{"formula": "Sn on In's site with added H near the interface of amorphous Al2O3 on amorphous In3GaZn2O8", "case": "0.0 Å into the amorphous Al2O3 from interface 1", "xc": "r2SCAN", "remark": "one site in one model; shallow levels aren't counted", "stable charge across the gap of amorphous In3GaZn2O8 [e]": 2}